Calculated properties

| compound | case | functional | remark | result |
|---|---|---|---|---|
| the aqueous oxidation of the In-As bond of In(OH)2(H2O)-AsH2 (a cluster model of InAs) by H2O2 | 3 further explicit waters, etchant at 1 mol/L, multistep oxidation | LC-ωPBE-D3(BJ)/SMD//B3LYP-D4 | this method missed its lab check; includes the metal's uptake of water; the metal may hold too few waters | Gibbs energy of the intermediate relative to the separated reactants (with the bond whole and no new group other than water on the metal after the oxidant has split, 25 °C) -277.0 kJ/mol; ΔG_TS2 relative to the free reactants (In-As breaking, T = 25 °C) -268.1 kJ mol⁻¹ |
| the aqueous cleavage of the Ga-As bond of Ga(OH)2(H2O)-AsH2 (a cluster model of GaAs) by OH⁻ | 1 further explicit water, etchant at 1 mol/L, hydrolysis | ωB97M-V/SMD//B3LYP-D4 | this method missed its lab check; includes the metal's uptake of water; the metal may hold too few waters; with so few waters the separated reactants lie too high, so the etchant seems too reactive | ΔG(INT) vs. separated reactants, bond cleaved and no new non-water ligand on the metal, 25 °C 6.4 kJ mol⁻¹ |
| reaction of H3O⁺(aq) with the GaAs model cluster Ga(OH)2(H2O)-AsH2 that hydrolyzes the Ga–As bond | 2 further explicit waters, etchant at 1 mol/L, hydrolysis | PBE0-D3(BJ)/SMD//B3LYP-D4 | this method missed its lab check; includes the metal's uptake of water; the metal may hold too few waters | ΔG(intermediate) vs. separated reactants (bond intact, no new ligand on the metal except H2O, 25 °C) -0.2 kJ mol⁻¹; Gibbs free energy of the product complex relative to the separated reactants at 25 °C 4.4 kJ mol⁻¹ |
| breaking of the Y-O bond in a cluster model of Y2O3, YCl2(H2O)-OY(OH)2(H2O), on reaction with HCl in the aqueous phase | 3 further explicit waters, etchant at 1 mol/L, its parts already together, a path on which the metal first binds the new group | PBE0-D3(BJ)/SMD//B3LYP-D4 | this method missed its lab check; includes the metal's uptake of water; the metal may hold too few waters; forms with a further bridge, which can be much lower, were left out | G_rel of the intermediate after coordination of a new non-water ligand to the metal and before bond cleavage (25 °C, reference: separated reactants) -126.7 kJ mol⁻¹; ΔG_TS2 relative to the free reactants (Y-O breaking, T = 25 °C) -83.1 kJ mol⁻¹; Gibbs free energy of the product complex relative to the separated reactants at 25 °C -96.3 kJ mol⁻¹ |
| splitting of the Zr–N bond of Zr(OH)3-NHZr(OH)3 (a molecular model of the oxidised surface of zirconium nitride) on reaction with HF in water | 3 further explicit waters, etchant at 1 mol/L, a path on which the metal first binds the new group | ωB97M-V/SMD//B3LYP-D4 | this method missed its lab check; includes the metal's uptake of water; the metal may hold too few waters; forms with a further bridge, which can be much lower, were left out | G_rel of the intermediate after coordination of a new non-water ligand to the metal and before bond cleavage (25 °C, reference: separated reactants) -197.2 kJ mol⁻¹; ΔG_TS2 relative to the free reactants (Zr-N breaking, T = 25 °C) -141.1 kJ mol⁻¹ |